First-principles data

DFT-r2SCAN run on MnRhIr (space group P4/mmm) finished: cell volume per atom = 13.7 Å^3/atom
DFT-r2SCAN run on zinc hexafluorostannate (ZnSnF6) (space group R-3) finished: ρ_calc = 4.66 g cm⁻³, formation energy ΔE_cp relative to the most competing phases = -78 meV atom⁻¹, atomisation energy per atom = 3.94 eV atom⁻¹
DFT-r2SCAN run on Ra4Cu3TeO12 (space group C2/m) finished: formation energy = -1.69 eV atom⁻¹
r²SCAN+rVV10 run on K2PtCl6-type thallium zirconium chloride finished: net spin moment = 0.00 Bohr magnetons per atom